DFT results

HfZrO4 [P-4m2], +1.2% biaxial strain in the (001) plane by PBEsol (remark: doubtful) → hole mass (harmonic mean over directions) 1.456 m_e